{"compound": "MnCo2Mg3", "space_group": "P4/mmm", "system": "same cell size and shape as MnCo2Tl3", "method": "HISS", "mean density of states in a window of roughly ±0.2 eV centred on EF [states/eV per atom]": 0.345, "spin polarization around the Fermi energy [%]": -15.02, "largest local spin magnetic moment μ_spin [μ_B]": 4.828}
{"compound": "Ag2SnSTe2", "space_group": "P3m1", "method": "LDA (VWN)", "mean density of states in a window of roughly ±0.2 eV centred on EF [states/eV per atom]": 0.626}
{"compound": "Ta3Fe", "space_group": "Pm-3n", "method": "HISS", "mean density of states in a window of roughly ±0.2 eV centred on EF [states/eV per atom]": 0.487, "Hill shear modulus [GPa]": 52.33, "modulus of elasticity (Hill average) [GPa]": 146.6, "C11 [GPa]": 438.3, "C12 [GPa]": 151.6, "C44 [GPa]": 22.43}
{"compound": "B2 TaRu", "system": "at 1.5 GPa", "method": "LDA (VWN)", "mean density of states in a window of roughly ±0.2 eV centred on EF [states/eV per atom]": 1.564, "avg. Fermi velocity vF [10⁵ m/s]": 3.436}
{"compound": "δ-Sb2Te", "method": "HSE06+D3(BJ)", "mean density of states in a window of roughly ±0.2 eV centred on EF [states/eV per atom]": 0.074}
{"compound": "NiCo4Ge2", "space_group": "R-3m", "system": "(0001) biaxial strain, ε = +1.5%", "method": "BEEF-vdW", "mean density of states in a window of roughly ±0.2 eV centred on EF [states/eV per atom]": 0.968, "spin polarization around the Fermi energy [%]": -37.17, "largest local spin magnetic moment μ_spin [μ_B]": 0.648}
{"compound": "ordered Mg1.5Zn0.5Au", "space_group": "Cmmm", "system": "uniaxially strained by -1% along [010]", "method": "DFT (r2SCAN)", "remark": "doubtful: the k-mesh, or the interpolation on it, may be too coarse", "mean density of states in a window of roughly ±0.2 eV centred on EF [states/eV per atom]": 0.246}
{"compound": "WGe2", "space_group": "Fddd", "method": "r²SCAN-L", "mean density of states in a window of roughly ±0.2 eV centred on EF [states/eV per atom]": 0.456}